Relaxed structures from a DFT study of interstitial Mg at the perfect screw dislocation in BN (F-43m)

They can include metastable forms and reference structures, such as a clean host or a free molecule. Learned potentials proposed many of the starting structures, and made any amorphous part.

The defect in the dipole's cell (B288MgN288, charge -1, net moment 1 μB), relaxed in r2SCAN:
577
Lattice="13.5706 -12.5353 1.2763 13.1723 12.5353 -1.2763 0 0 10.2107" pbc="T T T"
B 9.38 6.488 -0.518
N 9.387 8.029 -0.514
N 10.879 3.873 -0.372
N 12.355 5.959 -0.361
B 18.258 6.565 -0.408
B 10.878 8.548 -0.408
N 10.892 10.074 -0.363
N 15.317 3.917 -0.274
B 12.359 4.402 -0.328
B 16.784 4.461 -0.314
N 16.784 6.024 -0.348
B 13.83 6.5 -0.329
N 13.829 8.059 -0.312
B 15.295 8.606 -0.294
N 13.873 1.808 -0.163
B 15.33 2.351 -0.191
N 15.282 10.172 -0.222
B 12.33 10.648 -0.235
B 9.506 0.192 0.011
B 13.913 0.24 -0.025
B 25.035 0.174 0.003
B 2.747 0.271 0.008
B 7.048 0.388 0.237
N 2.7 1.841 0.167
B 4.151 2.392 0.246
N 11.046 -2.406 0.262
N 8.152 -0.383 0.255
N 4.153 3.947 0.335
N 19.961 -2.332 0.416
B 5.633 4.474 0.444
N 9.569 -4.479 0.485
B 19.955 -3.899 0.471
B 8.083 -1.854 0.496
N 7.127 1.865 0.494
B 7.132 6.533 0.573
N 8.06 -6.505 0.677
B 21.481 -1.899 0.731
N 8.639 3.888 0.745
N 21.952 3.968 0.683
B 6.571 -3.887 0.788
N 6.572 -2.326 0.827
B 8.647 2.329 0.779
B 21.905 2.394 0.766
B 10.131 4.401 0.842
N 10.126 5.956 0.81
N 18.997 6.054 0.835
N 5.086 -4.411 0.879
N 20.431 1.924 0.901
B 18.986 4.503 0.875
B 11.612 6.479 0.885
B 16.044 6.533 0.943
N 11.616 8.029 0.896
N 21.578 -0.325 0.967
B 17.523 2.384 1.049
N 13.106 3.886 0.985
N 17.52 3.953 0.96
B 14.576 4.427 0.988
N 14.573 5.989 0.954
N 16.042 8.098 0.958
B 13.084 8.574 0.964
N 13.081 10.134 1.033
B 3.561 -1.815 1.071
N 11.661 1.786 1.071
N 16.07 1.838 1.111
B 13.122 2.323 1.071
B 14.527 10.686 1.088
N 25.889 -0.323 1.185
N 3.507 -0.242 1.24
N 18.974 -0.242 1.233
B 16.104 0.269 1.241
N 10.29 -0.325 1.346
N 14.661 -0.276 1.289
B 0.552 0.227 1.26
B 11.718 0.215 1.263
B 4.925 0.32 1.322
B 14.707 -1.842 1.423
B 20.321 0.418 1.416
B 13.285 -10.221 1.51
N 13.25 -2.384 1.469
N 17.68 -2.342 1.518
B 10.299 -1.881 1.536
B 19.137 -1.781 1.515
N 4.904 1.876 1.517
N 11.799 -10.759 1.559
N 13.279 -8.647 1.586
B 14.756 -8.105 1.574
N 14.756 -6.54 1.595
B 16.234 -5.999 1.607
N 11.792 -4.479 1.623
N 16.229 -4.439 1.577
B 13.264 -3.946 1.556
B 17.708 -3.9 1.606
N 19.21 -6.511 1.737
B 11.791 -6.036 1.666
N 8.835 -2.413 1.719
B 24.177 2.293 1.702
B 6.363 2.41 1.696
B 10.277 -8.087 1.802
N 10.303 -6.545 1.767
N 20.709 -4.448 1.83
B 8.823 -3.94 1.804
N 6.384 3.944 1.767
N 22.668 1.817 1.925
B 7.883 4.436 1.931
N 7.885 5.989 1.918
B 7.31 -5.967 2.01
N 7.321 -4.421 1.993
B 22.215 -3.964 1.989
N 22.231 -2.432 2.024
B 21.216 4.499 1.994
B 9.381 6.491 2.034
N 9.387 8.038 2.036
B 22.526 0.19 2.115
N 19.723 4.007 2.119
B 18.258 6.565 2.149
B 10.877 8.555 2.149
B 4.34 -3.897 2.205
B 23.732 -1.889 2.163
B 5.792 -1.791 2.249
N 9.427 1.773 2.219
B 19.714 2.468 2.196
N 10.88 3.873 2.181
B 12.359 4.401 2.224
B 16.786 4.461 2.242
N 12.356 5.957 2.188
N 16.784 6.025 2.207
B 13.83 6.499 2.222
N 13.831 8.059 2.237
N 10.888 10.094 2.209
N 4.326 -2.327 2.276
N 23.788 -0.434 2.292
N 18.259 1.879 2.328
B 10.896 2.307 2.269
N 15.318 3.917 2.281
B 15.296 8.607 2.257
N 15.285 10.173 2.328
B 12.332 10.649 2.321
N 13.874 1.808 2.393
B 15.332 2.351 2.364
N 1.319 -0.28 2.501
N 5.702 -0.205 2.523
B 13.916 0.241 2.531
B 25.07 0.173 2.52
B 18.27 0.287 2.483
N 12.473 -0.301 2.581
N 16.837 -0.248 2.564
B 9.507 0.192 2.564
B 2.748 0.273 2.559
N 14.057 -10.73 2.72
B 15.514 -10.181 2.747
N 15.459 -2.361 2.74
B 12.503 -1.864 2.724
B 16.919 -1.814 2.724
N 2.706 1.843 2.716
N 15.505 -8.615 2.833
N 14.008 -4.463 2.841
B 15.481 -3.922 2.824
N 11.047 -2.403 2.815
N 8.153 -0.382 2.809
B 7.049 0.39 2.789
B 4.154 2.394 2.796
B 12.527 -8.13 2.905
B 16.978 -8.071 2.878
N 12.532 -6.562 2.915
N 16.981 -6.512 2.902
B 14.011 -6.026 2.874
N 18.467 -4.417 2.938
B 11.049 -3.955 2.912
N 4.155 3.949 2.886
N 11.035 -8.653 2.986
B 18.466 -5.978 2.967
N 9.569 -4.471 3.041
B 19.962 -3.885 3.022
N 19.975 -2.314 2.96
N 7.127 1.866 3.045
B 5.635 4.475 2.996
B 9.557 -6.011 3.089
B 8.083 -1.852 3.05
B 20.385 0.457 3.138
B 7.133 6.536 3.124
N 8.06 -6.492 3.234
B 21.518 -1.837 3.231
B 21.942 2.408 3.223
N 21.975 3.96 3.201
B 6.571 -3.885 3.345
N 21.674 -0.274 3.346
B 8.647 2.33 3.331
N 8.638 3.888 3.297
N 5.086 -4.41 3.434
N 6.571 -2.324 3.381
N 20.463 1.968 3.423
B 10.13 4.401 3.394
B 18.997 4.496 3.428
N 10.125 5.957 3.361
N 19 6.052 3.394
B 11.614 6.473 3.433
N 11.62 8.015 3.44
N 13.105 3.887 3.538
N 17.526 3.952 3.516
B 14.576 4.427 3.54
N 14.572 5.99 3.507
B 16.043 6.534 3.496
N 16.041 8.098 3.511
B 13.089 8.567 3.512
B 3.564 -1.814 3.622
N 11.661 1.786 3.624
B 13.122 2.324 3.624
B 17.537 2.384 3.597
N 13.091 10.125 3.579
B 14.536 10.683 3.638
N 25.886 -0.32 3.749
N 16.078 1.839 3.667
N 14.665 -0.275 3.848
N 3.512 -0.241 3.789
N 19.078 -0.207 3.794
B 0.564 0.23 3.814
B 11.718 0.216 3.816
B 16.111 0.27 3.801
N 10.29 -0.324 3.899
B 4.928 0.321 3.873
N 13.251 -2.383 4.023
B 14.71 -1.84 3.978
N 11.821 -10.766 4.093
B 13.291 -10.22 4.054
N 13.282 -8.646 4.135
B 14.757 -8.103 4.125
N 14.757 -6.538 4.146
N 16.234 -4.434 4.129
B 13.265 -3.945 4.109
N 17.698 -2.328 4.068
B 10.299 -1.88 4.089
B 19.175 -1.755 4.065
N 4.905 1.877 4.069
B 11.791 -6.037 4.217
B 16.236 -5.996 4.159
N 11.793 -4.479 4.176
B 17.717 -3.892 4.157
B 24.222 2.291 4.189
B 6.363 2.41 4.248
B 10.294 -8.107 4.328
N 10.309 -6.549 4.314
N 19.212 -6.509 4.289
N 8.835 -2.411 4.274
N 6.384 3.944 4.32
N 20.711 -4.442 4.379
B 8.823 -3.938 4.358
N 22.673 1.835 4.385
N 7.322 -4.42 4.548
B 22.211 -3.955 4.532
B 22.444 0.274 4.463
B 7.882 4.436 4.483
B 21.234 4.471 4.532
N 7.883 5.989 4.47
B 7.315 -5.972 4.561
N 22.229 -2.41 4.562
B 9.377 6.492 4.584
N 9.381 8.039 4.584
B 23.715 -1.905 4.731
B 19.755 2.409 4.737
N 10.879 3.874 4.733
N 19.744 3.974 4.674
N 12.355 5.957 4.741
B 18.259 6.565 4.699
B 10.879 8.533 4.683
N 10.896 10.048 4.727
B 4.34 -3.896 4.758
N 4.326 -2.326 4.83
B 5.792 -1.791 4.803
N 9.426 1.773 4.772
B 10.896 2.307 4.821
N 15.318 3.917 4.833
B 12.359 4.402 4.776
B 16.787 4.46 4.792
N 16.784 6.025 4.759
B 13.83 6.499 4.775
N 13.83 8.058 4.79
B 15.296 8.606 4.81
N 23.723 -0.344 4.934
N 13.875 1.809 4.945
N 18.289 1.871 4.881
B 15.334 2.352 4.915
N 15.285 10.172 4.882
B 12.346 10.627 4.855
N 1.337 -0.281 5.046
B 25.132 0.201 5.039
B 18.342 0.308 5.02
N 12.473 -0.301 5.134
N 5.701 -0.204 5.077
N 16.878 -0.244 5.112
B 9.506 0.193 5.117
B 13.916 0.241 5.083
B 2.758 0.273 5.109
N 14.078 -10.728 5.263
B 15.525 -10.179 5.295
N 15.467 -2.356 5.292
B 12.503 -1.864 5.277
B 16.934 -1.807 5.273
B 7.048 0.39 5.342
N 2.709 1.843 5.269
B 4.155 2.394 5.35
N 15.51 -8.613 5.384
B 16.98 -8.07 5.429
B 14.014 -6.024 5.426
N 14.011 -4.461 5.393
B 15.486 -3.919 5.375
N 11.047 -2.404 5.368
N 8.152 -0.382 5.362
N 4.155 3.949 5.439
N 11.05 -8.657 5.526
B 12.534 -8.129 5.453
N 12.536 -6.561 5.466
N 16.982 -6.511 5.454
B 18.466 -5.979 5.519
N 18.467 -4.418 5.49
B 11.049 -3.957 5.464
N 19.971 -2.325 5.515
B 5.633 4.474 5.549
B 9.562 -6.021 5.636
N 9.57 -4.476 5.592
B 19.959 -3.891 5.574
B 8.083 -1.852 5.603
N 7.126 1.866 5.599
B 22.003 2.363 5.743
N 21.991 3.929 5.75
B 7.131 6.533 5.677
N 8.067 -6.509 5.782
B 21.486 -1.854 5.766
N 21.617 -0.315 5.849
N 8.637 3.888 5.85
B 6.572 -3.886 5.896
N 6.571 -2.324 5.935
B 8.646 2.329 5.883
B 10.129 4.402 5.946
N 10.124 5.956 5.913
N 19.002 6.046 5.939
N 5.086 -4.41 5.987
N 20.497 1.901 6.005
B 18.999 4.491 5.966
B 11.612 6.474 5.988
B 16.043 6.533 6.047
N 11.617 8.016 5.996
B 17.54 2.383 6.143
N 13.105 3.887 6.091
N 17.528 3.949 6.062
B 14.576 4.427 6.092
N 14.571 5.989 6.059
N 16.04 8.097 6.063
B 13.085 8.566 6.067
N 13.083 10.124 6.133
B 3.563 -1.814 6.177
N 11.66 1.786 6.176
N 16.081 1.839 6.214
B 13.122 2.324 6.176
B 14.53 10.682 6.193
N 25.931 -0.336 6.26
N 3.51 -0.241 6.345
B 23.036 0.087 6.288
B 16.118 0.271 6.344
N 14.669 -0.275 6.394
N 19.068 -0.224 6.378
B 0.589 0.227 6.354
B 11.717 0.215 6.368
B 4.926 0.321 6.429
B 20.449 0.418 6.356
B 14.712 -1.839 6.527
N 10.289 -0.324 6.451
N 11.883 -10.756 6.594
B 13.324 -10.213 6.588
N 13.253 -2.383 6.574
N 17.698 -2.333 6.624
B 10.298 -1.881 6.641
B 19.173 -1.788 6.638
N 4.903 1.876 6.623
N 13.294 -8.641 6.685
B 14.762 -8.1 6.676
N 14.76 -6.536 6.699
B 16.237 -5.996 6.711
N 11.794 -4.48 6.728
N 16.234 -4.435 6.682
B 13.266 -3.945 6.661
B 17.715 -3.896 6.711
N 22.89 1.698 6.716
N 19.21 -6.511 6.842
B 11.794 -6.04 6.767
N 8.835 -2.414 6.826
B 6.362 2.41 6.802
B 10.307 -8.12 6.872
N 10.312 -6.558 6.864
N 20.706 -4.449 6.933
B 8.824 -3.942 6.908
N 6.383 3.943 6.873
B 7.881 4.435 7.036
N 7.883 5.986 7.023
B 7.318 -5.979 7.104
N 7.323 -4.426 7.097
B 22.201 -3.954 7.088
N 22.218 -2.416 7.123
B 21.226 4.472 7.065
B 9.377 6.489 7.137
N 9.382 8.032 7.141
N 19.737 3.983 7.216
B 18.26 6.561 7.249
B 4.34 -3.897 7.31
B 23.738 -1.985 7.267
N 23.85 -0.554 7.296
N 9.426 1.773 7.324
B 19.73 2.45 7.283
N 10.878 3.873 7.286
B 12.358 4.402 7.329
B 16.787 4.459 7.342
N 12.355 5.957 7.295
N 16.785 6.023 7.31
B 13.829 6.499 7.328
N 13.829 8.058 7.344
B 10.878 8.531 7.253
N 10.891 10.049 7.302
N 4.325 -2.328 7.383
B 5.792 -1.792 7.356
N 18.276 1.875 7.43
B 10.895 2.307 7.373
N 15.319 3.917 7.384
B 15.294 8.606 7.363
N 15.283 10.171 7.435
B 12.334 10.627 7.429
N 13.875 1.808 7.495
B 15.334 2.351 7.465
N 1.324 -0.284 7.606
N 5.701 -0.205 7.63
B 25.184 0.085 7.557
B 13.916 0.241 7.633
B 18.285 0.3 7.589
N 12.473 -0.301 7.685
N 16.854 -0.246 7.662
B 9.506 0.192 7.669
B 2.75 0.271 7.668
N 14.078 -10.732 7.817
N 15.465 -2.358 7.844
B 12.503 -1.865 7.828
B 16.927 -1.812 7.827
N 2.702 1.841 7.826
B 15.523 -10.18 7.852
N 15.509 -8.614 7.938
N 14.011 -4.461 7.946
B 15.484 -3.921 7.928
N 11.046 -2.405 7.92
N 8.152 -0.383 7.914
B 7.048 0.388 7.896
B 4.152 2.392 7.905
B 11.116 -10.251 7.953
B 12.54 -8.129 8.005
B 16.978 -8.071 7.983
N 12.539 -6.561 8.019
N 16.981 -6.513 8.008
B 14.015 -6.024 7.979
N 18.465 -4.422 8.045
B 11.049 -3.959 8.015
N 4.153 3.947 7.993
N 11.067 -8.661 8.074
B 18.464 -5.982 8.073
N 9.57 -4.48 8.143
B 19.956 -3.896 8.128
N 19.961 -2.331 8.067
B 5.632 4.473 8.102
B 9.563 -6.026 8.182
B 8.083 -1.854 8.155
N 7.126 1.865 8.151
B 7.13 6.53 8.231
N 8.067 -6.514 8.326
N 21.97 3.954 8.292
B 6.572 -3.89 8.446
B 21.495 -1.854 8.373
Mg 23.203 0.721 8.361
B 8.646 2.329 8.436
N 8.637 3.887 8.403
N 5.087 -4.413 8.538
N 6.571 -2.327 8.486
B 20.391 0.409 8.484
B 10.129 4.401 8.499
B 18.994 4.492 8.527
N 10.125 5.955 8.467
N 19.002 6.045 8.492
B 11.613 6.474 8.543
N 20.446 1.938 8.555
B 21.804 2.522 8.576
N 13.105 3.887 8.643
N 17.526 3.949 8.616
B 14.575 4.427 8.645
N 14.571 5.99 8.612
B 16.043 6.533 8.6
N 11.619 8.015 8.554
N 16.04 8.097 8.616
B 13.086 8.567 8.623
B 3.561 -1.815 8.729
N 21.55 -0.373 8.716
N 11.66 1.786 8.728
B 13.122 2.324 8.728
B 17.531 2.384 8.701
N 13.086 10.123 8.691
B 14.528 10.682 8.747
N 25.887 -0.35 8.844
N 16.075 1.839 8.766
N 14.662 -0.276 8.946
N 3.508 -0.242 8.898
N 19.053 -0.204 8.904
B 0.553 0.218 8.928
B 11.717 0.215 8.92
B 16.106 0.269 8.901
N 10.289 -0.325 9.003
B 4.925 0.32 8.981
N 11.852 -10.81 9.136
N 13.25 -2.385 9.126
B 14.708 -1.841 9.08
B 13.295 -10.237 9.16
N 13.281 -8.652 9.243
B 14.757 -8.107 9.231
N 16.232 -4.436 9.235
B 13.265 -3.946 9.213
N 17.694 -2.331 9.178
B 10.298 -1.882 9.193
B 19.168 -1.774 9.181
N 4.902 1.876 9.176
N 14.757 -6.54 9.253
B 11.794 -6.04 9.318
B 16.235 -5.998 9.264
N 11.793 -4.482 9.28
B 17.714 -3.897 9.264
B 10.31 -8.118 9.417
N 10.309 -6.562 9.414
N 19.209 -6.513 9.395
N 8.835 -2.416 9.377
B 6.361 2.409 9.354
N 6.383 3.943 9.426
N 20.706 -4.453 9.488
B 8.824 -3.944 9.459
N 7.323 -4.428 9.648
B 22.211 -3.973 9.649
N 22.639 1.981 9.639
B 7.882 4.435 9.589
N 7.884 5.986 9.577
B 7.314 -5.98 9.657
N 22.225 -2.447 9.696
B 21.198 4.5 9.68
B 23.722 -1.93 9.816
N 19.727 3.979 9.782
B 4.339 -3.897 9.862
N 4.324 -2.328 9.935
B 5.791 -1.793 9.907
N 23.711 -0.431 9.932
N 9.426 1.772 9.877
B 10.896 2.307 9.926
B 19.695 2.415 9.889
B 22.303 -0.088 9.981
N 18.258 1.871 9.989
B 18.298 0.293 10.141
N 1.322 -0.284 10.16
N 12.471 -0.302 10.238
N 5.7 -0.205 10.183
N 16.847 -0.246 10.208
N 14.054 -10.739 10.383
B 15.512 -10.185 10.408
N 15.459 -2.36 10.396
B 12.502 -1.866 10.381
B 16.918 -1.812 10.377
N 15.503 -8.618 10.492
B 16.976 -8.073 10.536
B 14.014 -6.024 10.532
N 14.01 -4.462 10.499
B 15.482 -3.922 10.481
B 12.543 -8.119 10.562
N 12.537 -6.558 10.572
N 16.979 -6.515 10.561
B 18.463 -5.983 10.625
N 18.463 -4.423 10.597
B 11.049 -3.959 10.568
B 10.983 -10.113 10.745
N 11.05 -8.617 10.65
B 9.56 -6.022 10.74
